C replacing N (CN) (next to 4 Hf and 2 Ti) in Hf3TiN4 [I4/mmm] (1 in 16) was studied in PBE, where its density of states within about 0.4 eV of the Fermi level equals 0.348 states/eV per atom.
Within r2SCAN, PdNiSi [Cm] is found to have a density of states within about 0.4 eV of the Fermi level of 0.251 states/eV per atom.
Within optB88-vdW, WMo2C3 [P-6m2] is found to have a density of states within about 0.4 eV of the Fermi level of 0.218 states/eV per atom.
Within PBEsol, a neutral Ba monovacancy (VBa) in cubic perovskite BaMoO3 (40-atom cell) is found to have a density of states within about 0.4 eV of the Fermi level of 0.356 states/eV per atom.
Sc replacing Nb (ScNb) in Hf3Nb2Al3 [P63/mcm] (25% Sc) was studied in PBE, where its density of states within about 0.4 eV of the Fermi level equals 0.825 states/eV per atom.
Within PBE+D3(BJ), a neutral S self-interstitial (S_i) in TiMoS4 [P-6m2] (24-atom cell) is found to have a density of states within about 0.4 eV of the Fermi level of 0.243 states/eV per atom.
A neutral Sr vacancy in SrPd3O4 [Pm-3n] (32-atom cell) was studied in vdW-DF-cx, where its density of states within about 0.4 eV of the Fermi level equals 0.524 states/eV per atom.
Within r2SCAN, LaCu2Si2 [I4/mmm] is found to have a density of states within about 0.4 eV of the Fermi level of 0.264 states/eV per atom.
Zr10AlGaSn6 [P-31m] was studied in PBEsol, where its density of states within about 0.4 eV of the Fermi level equals 0.601 states/eV per atom and its energy of mixing from Zr5AlSn3 and Zr5GaSn3 in the P63/mcm structure equals 0.926 meV/atom.
Within r²SCAN+rVV10, Sn2S3Te [P3m1] is found to have a density of states within about 0.4 eV of the Fermi level of 0.220 states/eV per atom.
Within LDA, Ti3Mo3C2N4 [P3m1] is found to have a density of states within about 0.4 eV of the Fermi level of 0.417 states/eV per atom.
Within PBE, Co3Pd [Pm-3m] is found to have a density of states within about 0.4 eV of the Fermi level of 1.075 states/eV per atom, a spin polarisation near the Fermi level of -74.66 %, a largest spin moment on one atom of 1.897 μB, a Drude plasma energy (mean over directions) of 6.598 eV, a resistivity times mean free path, ρλ (mean over directions) of 6.175 10⁻¹⁶ Ω m² and an energy of mixing from Pd and Co in the Fm-3m structure of 52.16 meV/atom.